Computed values

Formula & Symmetry & System & Theory & Remark & Result \\
\hline
amorphous Al2O3 on amorphous SiO2 & - & O atom (bonded to 3 Al at 1.79 to 1.90 Å; 3.4 Å from the defect's centre; 3.8 Å into the amorphous Al2O3 from the other interface) at an O vacancy (charge +2; 4.4 Å into the amorphous Al2O3 from the interface) in a stack & r2SCAN ΔSCF on HSE06 geometries & atoms' shifts narrowly missed their lab check; one small model of the interface; includes a wider rearrangement of the stack & O 1s core-level shift relative to the same atom in the defect-free structure 1.10 eV \\
surface reaction cyclo[CH(O)CHCH$_{2}$CH$_{2}$CHCH](ads) → cyclo[CH(O)CHCHCH$_{2}$CHCH](ads) + H(ads) on Ir(100) & - & - & RPBE//rev-vdW-DF2 & - & E$_{a}$ from the adsorbed reactant 0.48 eV \\
monoclinic hafnium oxide & - & Si–W defect pair (SiHf–WHf), spin magnetic moments of 0 and 1 μB in charge states +2 and +1, respectively & DFT-r2SCAN & the host also self-traps holes; such barriers missed their lab check, and real ones can be far lower & classical barrier to hole trapping by the defect in charge state +1, from configuration-coordinate curves 0.97 eV; Marcus hole-capture barrier, q = +1 0.88 eV \\
gaseous TaCl5(PMe3) & - & name: pentachloro(trimethylphosphine)tantalum & binary-encounter-Bethe (BEB) theory on G0W0 levels//ωB97X-D3(BJ) & not checked against measurements & electron-impact ionisation rate coefficient for Maxwellian electrons at kT = 2 eV 7.7e-16 m³/s; electron-impact ionisation rate coefficient for Maxwellian electrons at kT = 3 eV 7e-15 m³/s; electron-impact ionisation rate coefficient for Maxwellian electrons at kT = 5 eV 4.9e-14 m³/s; electron-impact ionisation rate coefficient for Maxwellian electrons at kT = 10 eV 2.5e-13 m³/s \\
indium phosphide & F$\bar{4}$3m & ordered alloy with Al substituting for 1 of 8 In atoms, neutral In$_{7}$AlP$_{8}$ supercell, space group F$\bar{4}$3m, (111)[11$\bar{2}$] shear, all other stress components relaxed & RPBE & - & true shear stress τ at γ = 42% 4.50 GPa \\
*MoO$_{2}$Br$_{2}$ → *MoOBr$_{2}$ + *O on CH$_{3}$*-precovered Mo(321), 7.2 CH$_{3}$* nm⁻² & - & slab area 1.11 × 10⁻¹⁴ cm² per cell & harmonic transition-state theory on r2SCAN+rVV10//rev-vdW-DF2 & the same calculation in rev-vdW-DF2 missed its lab check on clean surfaces' barriers; the layer rearranges into a higher form than its reference, and a lower one may exist; the barrier may be too high, as the path starts above the reactants' lowest state; the search may have missed a lower arrangement of the layer; may be too fast, as any rise to the separated fragments isn't counted & decadic logarithm of the forward rate coefficient in s⁻¹ at 200 °C 2.7; decadic logarithm of the forward rate coefficient in s⁻¹ at 300 °C 4.5; decadic logarithm of the forward rate coefficient in s⁻¹ at 400 °C 5.7 \\
transition structure for formation of AlH$_{2}$Cl and SiH$_{3}$Cl via gas-phase ligand exchange of AlHCl$_{2}$ with SiH$_{4}$ & - & along the singlet reaction coordinate & ωB97X-D3(BJ) & - & magnitude of the imaginary vibrational frequency 276 cm^-1; aluminum–silicon interatomic distance for the additional bond joining the reactants 2.90 Å; Mayer bond order of the additional Al–Si bond between the two reactants 0.20; Hirshfeld charge of the first reactant fragment -0.02 e \\
the gas-phase dissociative ionization e⁻ + PCl2(NEt2) → PCl2⁺ + NEt2 + 2 e⁻ & - & - & CCSD(T)//ωB97X-D3(BJ) & not checked against measurements & thermochemical threshold at 0 K 11.74 eV \\
α-cristobalite SiO$_{2}$ (101) with silanol number α$_{OH}$ = 4.9 nm⁻² (single silanols) & - & N atom (in C6H17HfN2S; bonded to 2 C and Hf; one of 2 alike) of the adsorbed product of the step O-Hf(NEtMe)3* + H2S → O-Hf(NEtMe)2(SH)* + HNEtMe (earlier: Hf(NEtMe)4 binds at O-H and loses NEtMe as HNEtMe), θ = 0.61 nm⁻² & PBEsol ΔSCF on r2SCAN+rVV10 geometries & not checked against measurements; the product may have lower forms & XPS chemical shift of N 1s referenced to N bonded to 2 C and one Hf in TEMAHf vapor 0.02 eV \\
orthorhombic antimony selenide & - & Cu atom occupying a Sb lattice site (CuSb), Wyckoff position 4c, coordinated by 5 Se at an average distance of 2.84 Å, most favourable growth conditions, Δμ_Cu = -0.31 eV and Δμ_Sb = -0.62 eV relative to the elemental phases & r2SCAN+rVV10 with HSE06 band edges & not checked against measurements & formation energy (charge +2, Fermi level at VBM) 0.26 eV; formation energy (charge +1, Fermi level at VBM) 1.31 eV; formation energy (charge -1, Fermi level at VBM) 1.61 eV; formation energy (charge -2, Fermi level at VBM) 2.13 eV \\
hydroxylated anatase TiO2(001), with 4.7 terminal OH per nm² & - & surface O atom (bonded to Ti, and to Ti of the adsorbate; level with the adsorbate-free surface's top heavy atom) beside the adsorbed product of the step O-H* + TiF4 → O-TiF3* + HF, coverage 0.78 per nm² & PBEsol ΔSCF on r2SCAN+rVV10 geometries & its lab check passed, but had no case like this; the real surface's full reconstruction is left out; the product may have lower forms & BE(O 1s) relative to E$_{vac}$ of the surface prior to adsorption (single-line experimental calibration) 535.83 eV; O 1s core-level shift with respect to the substrate line 0.14 eV \\
a (100) superlattice of rutile TiO2 and SnO2 & - & 7 and 1 cation planes in turn, stress-free, space group P2/m, the ideal rutile cell's axes & PBEsol on r2SCAN+rVV10 geometries & not checked against measurements; the rutile cell can't hold a distortion that may lower it & mean O Born charge Z* parallel to a -2.95 e; average Z*$_{bb}$(O) -3.01 e; ⟨Z*$_{cc}$⟩ of O -3.62 e \\